formula	space group	functional	remark	mixing enthalpy (reference states: Ca and Li, both in space group Fm3̄m) [meV/atom]
Li₃Ca intermetallic	#221	DFT-PBEsol	doubtful: the cell and its end members may not have kept one structure	64.67